Computed values

Q: What does a mean-field microkinetic model on rev-vdW-DF2 (worse than guessing on published processes) give for thermal TaSi$_2$ ALD on Si-terminated TaSi$_2$(10$\bar{1}$2) with Ta(N(CH$_3$)$_2$)5 as the tantalum precursor and SiH$_3$Cl as the subsequent co-reactant (doses: 10 Pa for 2 s then 100 Pa for 10 s, with 5 s purges) (remark: this model missed its lab check; the model has no sink for the precursor's carbon, so any that stays limits growth; saturation is unsure, as dense layers rebuild the surface; no growth of TaSi2, with solid SiC favoured; that may be false, as this functional puts deposition too far uphill; not yet steady)?
A: The net growth per cycle (GPC) of Si at 400 °C is 0.00 atoms/nm² and the net growth per cycle (GPC) of Ta at 400 °C is 0.00 atoms/nm².

Q: What does PBE0-D3(BJ)//ωB97X-D3(BJ) give for the gas-phase dissociative ionization e⁻ + RuCp(CO)2 → Ru(CO)2⁺ + Cp + 2 e⁻ (remark: not checked against measurements)?
A: The reaction threshold energy from thermochemistry at 0 K is 11.51 eV.

Task: estimate the HSE06 on r2SCAN+rVV10 geometries result for monolayer WS2 on a polar monolayer of CuGaP2Se6 (2×2 on 1×1 cells, the polar layer strained to fit, as the polar layer's dipole switches from away from WS2 to toward it) (remark: not checked against measurements).
Answer: conduction-band offset shift Δ[E$_c$(WS$_2$) − E$_c$(polar layer)] -0.341 eV and mean electrostatic potential shift Δφ at the atoms of WS$_2$ minus that at the atoms of the polar layer 0.314 V

Task: estimate the a mean-field microkinetic model on RPBE//rev-vdW-DF2 (worse than guessing on published processes) result for Mo growth on the Mo(110) surface by thermal ALD with HMoCp(CO)3/O$_2$ cycles (doses: 10 Pa for 2 s then 100 Pa for 10 s, with 5 s purges) (remark: this model missed its lab check; the model has no sink for the precursor's carbon, so any that stays limits growth; saturation is unsure, as dense layers rebuild the surface; near this end, growth that counts as self-limited may still rise with the dose).
Answer: lower limit of the ALD temperature window (scanned from 50 to 400 °C) 325 °C

Task: estimate the LDA on r2SCAN+rVV10 geometries result for a shorted capacitor of polar (Pca21) Hf0.5Zr0.5O2 (111) between Ru(0001) electrodes (6 cation planes thick, ordered alloy, hcp Ru strained to fit the film, abrupt single-domain model, polarization counted from cubic fluorite, polarized from bottom to top, with one added H atom just under cation plane 3 from the bottom (by its place in the cubic fluorite), one per 45 Å², neutral cell) (remark: not checked against measurements).
Answer: formation energy of the added H (relative to H2 at 0 K, uncorrected) 0.63 eV

Task: estimate the r2SCAN result for P-4m2 Si$_3$Ge containing P_Si substitutional defects at 7.5×10²⁰ cm⁻³ (2.08% of all Si sites) (ordered alloy, periodic array of neutral dopants, site beside 4 Si, at the undoped r2SCAN lattice, site symmetry -42m, no spin-orbit coupling) (remark: not checked against measurements; another form is close in energy, and other methods may prefer it).
Answer: Fermi level relative to the conduction band minimum in the rigid-band model of the undoped host with the same number of electrons 0.403 eV and Fermi-level DOS of the undoped crystal in the rigid-band approximation (RBA) at the same electron density n 4.2e+21 per eV per cm³

Task: estimate the r2SCAN result for interstitial Ag in amorphous SiO$_2$ (defect charge 0, ensemble average over cells) (remark: a learned potential made the glass).
Answer: Bader net charge q$_B$ of Ag at the initial site of the migration path 0.10 e, M$_{tot}$ at the migration IS 1 μB, d$_{NN}$(Ag) in the initial state of migration 3.21 Å and network deformation energy of the glass in the initial configuration of the diffusion hop 0.00 eV

Q: What does rev-vdW-DF2 give for PH$_2$(ads) → PH(ads) + H(ads) on NiSi(111) with mixed Ni/Si termination (remark: not checked against measurements)?
A: The Δ$_r$E for separately adsorbed species is -0.53 eV.

Task: estimate the DD-RSH-CAM result for the Ar$_{\mathrm{i}}$ defect in tetragonal ZrO$_2$ (remark: a lower state may be missing; the carriers may be the host's own; a further charge may be stable; this method missed its lab check).
Answer: maximum stable charge state 4 e and minimum stable charge q$_{min}$ -1 e

Q: What does r2SCAN give for an O atom (bonded to 1 Ga and 2 Zn; to 2 Ga and 2 Zn without the defect; 2.87 Å from the defect) at an O vacancy (charge +2; the missing O was bonded to 1 In, 1 Ga and 1 Zn; nearest metals Ga at 2.2 Å, In at 2.3 Å, Zn at 2.3 Å, Zn at 2.7 Å and Zn at 3.2 Å) in amorphous InGaZnO4 (cooled at 3 K/ps) (remark: such values missed their lab check; a learned potential made the glass)?
A: The nuclear quadrupole coupling constant C_Q of ¹⁷O is -4.00 MHz and the asymmetry η$_Q$ of the quadrupole coupling tensor is 0.78.

Task: estimate the a collision-limit estimate on CCSD(T)//PBE0-D3(BJ) result for the gas-phase reaction Zr(OMe)3(OtBu) → Zr(OMe)2(OtBu) + OMe (remark: not checked against measurements).
Answer: upper-limit estimate of log10(k$_∞$ / s⁻¹) at T = 200 °C -32.4, upper-limit estimate of log10(k$_∞$ / s⁻¹) at T = 300 °C -23.2 and upper-limit estimate of log10(k$_∞$ / s⁻¹) at T = 400 °C -16.8

Q: What does r2SCAN on r2SCAN+rVV10 geometries give for one NH3 molecule in a-Si:H with 10 at.% H (H$_{12}$Si$_{108}$ model) (remark: not checked against measurements; a learned potential made the glass; for the intact gas, which may also react with the glass; in some cells the gas only turns or shifts at the saddle, or the barrier is only a lower bound for its path, or a lower path may be missing, or the top is approximate, as no saddle converged, or what the saddle joins is unconfirmed, or another electronic state may be lower)?
A: The median permeation activation energy E$_P$ (5 cells, maximum along the most favorable pathway through the glass, measured from the free gas) is 2.87 eV.

Task: estimate the r2SCAN+rVV10 result for a C atom (bonded to 3 H and C; one of 3 alike) of gaseous triethylarsine (AsEt3) (isolated molecule).
Answer: d(C–H) 1.09 Å and interatomic distance between bonded C atoms 1.52 Å

Q: What does r2SCAN+rVV10 give for WF$_6$ adsorbed on amorphous SiO$_2$ (F: 4.1 nm⁻²) (intact molecule, surface coverage 0.69 nm^-2) (remark: one small patch, and a learned potential made the glass; the surface is metastable, as it has a lower form)?
A: The shortest non-bonded adsorbate W to surface O distance is 3.76 Å and the largest Δr(W–F) upon adsorption is -0.005 Å.

Q: What does harmonic transition-state theory on rev-vdW-DF2 give for Ta(NH$_2$)F* + H* → Ta(NH$_2$)* + HF* on the N-terminated ε-TaN(10$\bar{1}$1) surface (remark: this method missed its lab check on barriers; freeing the products takes more than this barrier; a much lower path may exist; a reactant or product has no intact minimum)?
A: The lg(k$_f$/s⁻¹) at 200 °C, site-normalised, unit coverages is -22.1, the lg(k$_f$/s⁻¹) at 300 °C, site-normalised, unit coverages is -15.7 and the lg(k$_f$/s⁻¹) at 400 °C, site-normalised, unit coverages is -11.2.

Task: estimate the HSE06 result for interstitial Zn in diamond-cubic Ge (Fd-3m) (net spin 0 μB at charge +2 and 1 μB at charge +1) (remark: such energies were too low in their lab check).
Answer: vertical optical emission energy, conduction band to defect, charge +2 before capture 0.69 eV, E$_{opt}$ (vertical), electron photoionization to the conduction band from charge +1 0.72 eV, E$_{em}$ for hole capture at q = +1 (vertical, if radiative) 0.07 eV and vertical valence-band-to-defect transition energy, initial charge +2 0.10 eV

Task: estimate the PBE0-D3(BJ)//ωB97X-D3(BJ) result for the electron-induced cleavage of a free GaF$_2$(OH) molecule into neutral GaF$_2$, the OH⁺ fragment ion and 2 outgoing electrons (remark: not checked against measurements).
Answer: reaction threshold energy from thermochemistry at 0 K 17.02 eV

Task: estimate the TASK on r2SCAN geometries result for crystalline InGaZnO$_4$ (R3m) at a substitutional Zr doping level of 1.4×10²¹/cm³ (Ga-site fraction 11.1%) (gallium and zinc occupying different crystal layers, neutral dopant superlattice, r2SCAN cell parameters of the undoped host, SOC excluded) (remark: the same calculation in HSE06 missed its lab check).
Answer: calculated band-gap change ΔE$_g$ for jellium electron doping of the pure host to the same carrier concentration -0.034 eV, optical bandgap increase of the undoped host with as many excess electrons in a homogeneous neutralizing background 1.243 eV, optical effective mass m*$_{opt}$ of the dopant-free host with as many extra electrons and a uniform neutralizing background 0.473 mₑ and bare plasma frequency ω$_p$ of the dopant-free host with equally many electrons in jellium 1.99 eV

Q: What does rev-vdW-DF2//r2SCAN+rVV10 give for the reaction Si-H* + Hf(OMe)4 → Si-Hf(OMe)3* + MeOH (ligand exchange on a hydrogen-ended surface) on Si(100)-(2×1):H, one H per surface dimer atom (1.18 nm² slab cell) (remark: not checked against measurements)?
A: The energy barrier measured from the adsorbed state is 1.07 eV, the saddle-point energy relative to the separated reactants is 0.63 eV, the ΔE‡_rev (adsorbed products) is 0.65 eV and the overall activation energy, largest rise from any state to a later one, with desorption included is 1.15 eV.

Task: estimate the HSE06+rVV10 on r2SCAN+rVV10 geometries result for single Ni atom on freestanding 1T-HfSe$_2$ monolayer with one Se vacancy in the top Se layer (remark: the same calculation in r2SCAN+rVV10 missed its lab check).
Answer: binding strength at the deepest site, measured from the isolated atom (positive if bound) 3.69 eV, transition-state energy for penetration relative to the free atom -2.72 eV, energy at the global minimum site vs. adatom on the pristine sheet -0.51 eV and energy of the penetration transition state referenced to the adatom on the pristine sheet 0.47 eV

Q: What does r2SCAN+rVV10 give for Al(iPr)3 adsorbed on bare Cu(111) (intact molecule, surface coverage 0.67 nm^-2) (remark: some Bader basins are ill defined)?
A: The net charge of the adsorbed species by Bader partitioning is 0.21 e.

Task: estimate the ωB97X-D3(BJ) result for the gas-phase ligand exchange Cu(dmap)2 + Si2H6 → CuH(dmap) + CH3N(CH3)CH2CH(CH3)OSiH2SiH3 (dmap: 1-dimethylamino-2-propoxide).
Answer: reaction entropy ΔS$_r$ (298 K, 1 bar) 33.8 J/(mol K) and ΔZPE_rxn 1.9 kJ/mol

Q: What does HSE06 give for the B$_{\mathrm{Ga}}$–V$_{\mathrm{Ga}}$ center in alpha-GaN (charge -1, spin 1, about C1 symmetry, nucleus: Ga with 4 N at 1.92 to 1.95 Å, 3.98 Å from the atom with the most spin) (remark: the isotropic part lacks core polarization)?
A: The gallium-69 hyperfine parameter along the principal axis of weakest coupling is -45.1 MHz, the ⁶⁹Ga principal hyperfine coupling constant (second largest in magnitude) is -49.2 MHz and the ⁶⁹Ga principal hyperfine coupling constant (largest in magnitude) is -50.7 MHz.

Q: What does rev-vdW-DF2 give for Mo(PF$_3$)$_6$* on Si-terminated t-MoSi$_2$(112)?
A: The d$_{max}$(Mo-P) within the adsorbate is 2.38 Å and the d$_{max}$(F-P) within the adsorbate is 1.58 Å.